Calculations on the Pb26CsSe26F(100) surface [Fm-3m, cubic] with r²SCAN yield an E_surf of 0.20 J m⁻². With r²SCAN, we obtain for the (110) surface of Sc2HfSiO4(AsO4)2 [Imma] an E_surf of 1.08 J m⁻². Calculations on V3Tl2HS6 [P63/mcm, hexagonal] with r²SCAN+rVV10 yield a site magnetic moment (max.) of 0.76 Bohr magnetons, a μ_0M_s of 0.00 T, a magnitude of the spin polarisation P at the Fermi energy of 0.00 % and a magnetic energy difference ΔE = E_other − EFM (lowest-energy other order) of -22.7 meV per magnetic atom. Calculations on Li15CuNi4P8O32 [P1, triclinic] with r²SCAN+U (remark: the magnetic order is undecided) yield a site magnetic moment (max.) of 1.69 Bohr magnetons, a μ_0M_s of 0.00 T and a magnetic energy difference ΔE = E_other − EFM (lowest-energy other order) of 0.0 meV per magnetic atom. With r²SCAN+rVV10, we obtain for MgAgSiTe3 [P-31m, trigonal] a magnetic moment per atom of 0.00 μB per atom. With an optimally tuned hybrid with spin-orbit coupling, we obtain for Ga2GeO5 [C2/c] a calculated band gap of 5.27 eV. With HSE, we obtain for GeSi [P-6m2, hexagonal] a calculated band gap of 0.67 eV. In experiments on Si0.5Ge0.5 (alloy, amorphous), the optical gap is 1.43 eV (film, hydrogenated a-Si,Ge:H, about 50 at.% Ge, magnetron sputtered, Tauc plot). Calculations on InCuSc2 [Fm-3m, cubic] (face: (1 0 0)) with r²SCAN, with faces that a learned potential relaxed and DFT didn't yield a formation energy of a 5 nm nanoparticle from MLIP-relaxed slabs (no DFT relaxation) of -0.143 eV per atom. With r²SCAN, we obtain for AlTcTi2 [P4/mmm, tetragonal] a heat of formation of -0.57 eV per atom. With r²SCAN+rVV10, we obtain for Sn3Pt2Zr [Pn-3m, cubic] a shear modulus of 65 GPa and a Young's modulus of 167 GPa. Calculations on Cr24KS36 [P-3m1, trigonal] with r²SCAN yield a K0 of 25 GPa. Calculations on Hf35Al12N25 [C2/m, monoclinic] with r²SCAN yield an energy relative to competing phases of 31 meV atom⁻¹ and a DOS at the Fermi level of 0.25 per eV per atom. With r²SCAN, we obtain for the (01-18) surface of HfTiRu4Ge2 [R-3m] an E_surf of 2.31 J m⁻². Calculations on AgZn3PdP3O12 [C2/c, monoclinic] with r²SCAN+rVV10 yield a K0 of 144 GPa. Calculations on Pt4Na3KAs4S8 [P1, triclinic] with r²SCAN yield a separation ΔE between the top valence band and the next lower band at the hole band edge of 0.05 eV. With r²SCAN, we obtain for Sr5Cr2O7 [Immm] a D_calc of 5.12 g cm⁻³, an energy relative to competing phases of 11 meV atom⁻¹ and a cohesive energy per atom of 5.29 eV per atom. Calculations on normal spinel magnesium orthostannate [Fd-3m, cubic] with HSEsol yield a calculated band gap of 3.86 eV. With r²SCAN+rVV10, we obtain for K5As4 [I41/a, tetragonal] (remark: the magnetic order is undecided) a magnetic moment per atom of 0.11 μB per atom. Calculations on Hf12NiBe11HgCs2Te12 [P1, triclinic] with r²SCAN+rVV10 yield a shear modulus of 28 GPa and a Young's modulus of 67 GPa. Calculations on Ga4MgLi2Se8 [P-4, tetragonal] with r²SCAN+rVV10 yield a volume of 24.2 Å^3/atom. With rev-vdW-DF2, we obtain for Y3C5I [C2/m] a volume of 17.2 Å^3/atom. Calculations on Pt50Ba [I4/m, tetragonal] with r²SCAN yield a calculated band gap of 0.00 eV. Calculations on PdAu6In [I4/mmm] with r²SCAN yield a K0 of 147 GPa. With r²SCAN, we obtain for RuRh [P-3m1] a heat of formation of -0.01 eV per atom.